(100)-oriented TiV2N surface (P4/nmm, No. 129), d_slab = 9.0 Å
functional: DFT (PBEsol)
N(E) within ~0.2 eV of E_F: 0.954 states/eV per atom